Au3Pd3Ca2 in #47 was studied in r2SCAN, where its DOS at the Fermi level equals 0.16 per eV per atom.
Within r2SCAN+SOC, (NH4)4HgBr6 in P4/mnc is found to have a valence-band spin splitting Δv of 0.00 meV, a spin-splitting parameter α of the valence band of 0.00 eV Å, a spin-orbit-induced spin splitting in the conduction band of 0.00 meV and a SOC-induced spin-splitting parameter α (conduction band) of 0.00 eV Å.